Task: estimate the r2SCAN+rVV10 result for LiPbBr₃ (R3c, #161).
Answer: ρ 5.26 g/cm³ and E_coh per atom 3.13 eV/atom

Q: What does r2SCAN+rVV10 give for Be₃Mn₄As₂Te₄ (P4̄m2, #115)?
A: The ρ is 5.21 g/cm³ and the E_coh per atom is 3.61 eV/atom.

Task: estimate the r2SCAN+rVV10 result for Th3O5S (P-3m1).
Answer: ρ 8.85 g/cm³ and E_coh per atom 7.92 eV/atom

Q: What does r²SCAN give for BaTaVN₄ (I4̄, #82) (treated as non-magnetic)?
A: The ρ is 5.33 g/cm³ and the E_coh per atom is 6.06 eV/atom.

Q: What does GGA-PBE give for SrMn₂Sb₂ (P3̄m1, #164)?
A: The ρ is 5.32 g/cm³, the formation energy ΔE_cp relative to the most competing phases is 105 meV atom⁻¹, the E_coh per atom is 3.27 eV/atom and the N(E_F) is 0.10 per eV per atom.

Q: What does r2SCAN+rVV10 give for NaLu3O5 (Cm)?
A: The ρ is 8.47 g/cm³ and the E_coh per atom is 6.68 eV/atom.

Task: estimate the r²SCAN result for BaSrNF (R3m, #160).
Answer: ρ 5.15 g/cm³, formation energy ΔE_cp relative to the most competing phases 5 meV atom⁻¹ and E_coh per atom 4.39 eV/atom

Q: What does r²SCAN give for LaAl₄ (I4/mmm, #139)?
A: The ρ is 3.87 g/cm³, the formation energy ΔE_cp relative to the most competing phases is 5 meV atom⁻¹, the E_coh per atom is 4.04 eV/atom and the N(E_F) is 0.50 per eV per atom.
In experiments on it, the density is 4.08 g/cm³ (tetragonal, X-ray density).

Q: What does r²SCAN give for V₂OsN (P6₃/mmc, #194)?
A: The ρ is 11.38 g/cm³, the formation energy ΔE_cp relative to the most competing phases is 17 meV atom⁻¹, the E_coh per atom is 6.39 eV/atom and the N(E_F) is 0.50 per eV per atom.

Task: estimate the r2SCAN+U result for Bi2MnCrO6 (P1).
Answer: ρ 8.37 g/cm³

Task: estimate the r2SCAN+rVV10 result for Bi₂AcO₄Br (P4/mmm, #123).
Answer: ρ 8.68 g/cm³, formation energy ΔE_cp relative to the most competing phases -43 meV atom⁻¹ and E_coh per atom 4.87 eV/atom

Task: estimate the r²SCAN result for tetragonal double perovskite Sr₂CoIrO₆.
Answer: ρ 7.21 g/cm³, E_coh per atom 5.21 eV/atom and N(E_F) 0.305 per eV per atom

Task: estimate the r²SCAN result for TlZrS₂ (P6₃/mmc, #194) (treated as non-magnetic).
Answer: ρ 5.72 g/cm³, E_coh per atom 4.77 eV/atom and N(E_F) 0.51 per eV per atom

Q: What does r²SCAN give for Ag₃P₁₁ (Cm, #8)?
A: The ρ is 3.84 g/cm³, the formation energy ΔE_cp relative to the most competing phases is -6 meV atom⁻¹ and the E_coh per atom is 3.33 eV/atom.
In the lab, Ag3P11 (Cm) shows a density of 3.88 g/cm³ (monoclinic, X-ray density, X-ray diffraction).

Task: estimate the r²SCAN result for Pd₆CdAl (P4/mmm, #123).
Answer: ρ 10.60 g/cm³, E_coh per atom 4.12 eV/atom and N(E_F) 0.488 per eV per atom

Task: estimate the GGA-PBE result for CeRuSi (P4/nmm, #129).
Answer: ρ 7.46 g/cm³, formation energy ΔE_cp relative to the most competing phases 47 meV atom⁻¹, E_coh per atom 5.98 eV/atom and N(E_F) 1.75 per eV per atom